[HSE06 hybrid DFT] CdAl4SbAs3Se [Pm]: volume = 25.1 Å³/atom
[r2SCAN+D3(BJ)] C4H12P10S8 [P-1], at 1 GPa: lowest optical phonon at the zone centre (negative if imaginary) = 54.42 cm⁻¹